Simulation summary

Compound, Space group, System, Theory, Remark, Substitution energy [eV]
ordered Sc0.75In0.25N, "R-3m, no. 166", "sulfur incorporated on the nitrogen sublattice (S_N) (next to 3 In and 3 Sc), 1/16 substitution", SevenNet-l3i5 (machine-learned potential), -, 0.85
CGeSi6, P3m1, "As substituting for Ge, 1 in 4", PBE, -, 0.08
ordered Ge0.75Si0.25, "P3m1, no. 156", "manganese incorporated on the silicon sublattice (Mn_Si) (site 2 of 2), 1/8 substitution", PET-OMat-S (machine-learned potential), -, 1.66
simple cubic Ge, Pm-3m, "Bi substituting for Ge, 1 in 32", BLYP, doubtful: it includes the strain energy of another functional's geometry, 0.57
Au2O3, Fdd2, "N substituting for O (2-fold site), 1 in 18", PBEsol, -, 2.97
MgZn2-type Os2Sc, -, "titanium incorporated on the scandium sublattice (Ti_Sc), 1/12 substitution", WC, doubtful: it includes the strain energy of another functional's geometry, 0.70
ordered In0.5Ga0.5P, "Cm, no. 8", "arsenic incorporated on the phosphorus sublattice (As_P) (site 2 of 6), 1/18 substitution", PBEsol, -, 0.16
Ga3AlP4, Amm2, "Sn substituting for Ga (site 2 of 2), 1 in 12", MACE-MPA-0 (machine-learned potential), -, 1.11